DFT results

| compound | system | method | remark | Si 2p binding energy shift with respect to the same atom without the defect [eV] |
|---|---|---|---|---|
| SiO2 on (001) silicon (model 3) | Si atom (bonded to 2 O at 1.64 to 1.65 Å and 2 Si at 2.32 to 2.35 Å; 0.6 Å from the defect's centre; 0.9 Å into the Si from the interface) at a regular Si-Si bond with added F (charge 0; spin moment 1 μB; 0.5 Å into the Si from the interface) in a stack | HSE06 ΔSCF | atoms' shifts narrowly missed their lab check; one small model of the interface; the mean of any spin-split line; the passivant doesn't stay bonded at the defect; the named bond stays whole, and another breaks; the frozen core made Si's shifts 12% too large in test molecules | 0.13 |